According to HSE06, Ag2HgSiS4 [Pmn21, orthorhombic] ((001) in-plane biaxial strain of -4.5%) has a calculated energy gap of 1.7 eV.
At the HSE06@PBE level, cubic Na3SbSe4 (external pressure of 3 GPa) shows a calculated energy gap of 1.6 eV.